Q: What does r2SCAN+rVV10 give for SiH2(NEt2)2 adsorbed on amorphous Al2O3 with 7.2 OH per nm² (molecularly adsorbed at 0.45 per nm²) (remark: not checked against measurements; one small patch, and a learned potential made the glass; the surface is metastable, as it has a lower form)?
A: The ΔE_ads (negative means binding) is -1.31 eV.

Task: estimate the harmonic transition-state theory on rev-vdW-DF2 result for the dissociation of adsorbed CCCCC into adsorbed CCC and C2 on the Si-terminated TaSi2(10-12) surface (remark: this method missed its lab check on barriers; the surface itself rearranges).
Answer: lg(k_fwd/s⁻¹) at 200 °C 4.2, lg(k_fwd/s⁻¹) at 300 °C 5.8, lg(k_fwd/s⁻¹) at 400 °C 7.0 and log10(k_rev/s⁻¹) at 300 °C, per site at unit coverages 2.7

Task: estimate the r2SCAN+rVV10 result for the reaction Ru(tmm)(CO)3 → Ru(tmm)(CO)2* + CO* (Ru(tmm)(CO)3 = tricarbonyl(trimethylenemethane)ruthenium) at a full inhibitor layer of CF3COOH (bound by CF3COOH → C2O2F3* + ½ H2; 6.1 per nm²), less one molecule per cell, on bare Cu(111) (1.48 nm² cell) (remark: not checked against measurements; a surface atom is drawn up, over an unknown barrier; the inhibitors move aside, over an unknown barrier).
Answer: final-state energy with products adsorbed, relative to reactants at infinite separation 0.96 eV

Q: What does TASK on r2SCAN geometries give for SnO2 (tetragonal, P42/mnm) with 2.08% Sb occupancy of the Sn site (5.7×10²⁰ cm⁻³) (periodically doped with neutral impurities, r2SCAN cell parameters from before doping, excluding SOC) (remark: not checked against measurements)?
A: The Fermi level position above the conduction band edge of the undoped host in the rigid-band approximation (RBA) at the same electron count is 0.827 eV and the density of states at EF with the host bands unperturbed and EF shifted to give the same electron concentration is 1.2e+21 per eV per cm³.

Task: estimate the r2SCAN result for a near-interfacial In DB backed by one O and two P in the Al2O3/InP(001) heterostructure (In-terminated substrate) (0.5 Å into the InP from interface 1, the upper cation-terminated (001) face of InP against Al2O3, total charge +1, reaction: In-H + H in a bond of the channel → bare In + H2) (remark: one path at one site in one model; the bonds that change differ from those named; an end point may not be fully relaxed; not checked against measurements).
Answer: transition-state energy relative to an isolated neutral dangling bond, gas-phase H2 and a hole at the valence-band maximum of InP -0.10 eV and final-state energy EFS measured from the separated neutral dangling bond, gas-phase H2 and hole at the top of the InP valence band -1.20 eV

Q: What does RPBE on rescaled r2SCAN geometries give for a free-standing 0.23 nm thick (110) film of MoSi2 (I4/mmm) (1 atomic layer, 300 K, current along [1-1-1]) (remark: not checked against measurements)?
A: The width-normalised Sharvin conductance GSh/W is 5.28 G₀/nm, the Sharvin conductance per unit cross section GSh/A is 1.79 ×10¹⁵ S/m², the conductance per unit cross section relative to bulk in the ballistic limit is 12.3, the electrical conductivity normalized to the bulk value for the same constant relaxation time is 16.5 and the relative contribution of the majority spin channel to the total ballistic conductance is 44 %.

Task: estimate the r2SCAN + Boltzmann transport with a constant mean free path result for B20 RhSi (P213) (r2SCAN structure) (remark: this method missed its lab check; the mean Hall coefficient's sign depends on the scattering that is assumed; the bands' parts of the mean Hall coefficient nearly cancel, so unequal scattering could change even its sign).
Answer: ordinary low-field Hall coefficient RH at 295 K (negative for electrons) 1.62 ×10⁻¹⁰ m³/C

Q: What does HSE06 on r2SCAN+rVV10 geometries give for a free-standing (001) slab of polar orthorhombic (Pca21) HfO2 with 6 cation layers (in-plane lattice biaxially strained by -1.5%, c is the polar axis, negative face decorated with H⁺ and positive face with OH⁻, each at 1 per 25 Å²) (remark: not checked against measurements; sensitive to the arrangement of H)?
A: The vacuum-level shift on going from the negatively to the positively polarised face is -0.28 eV.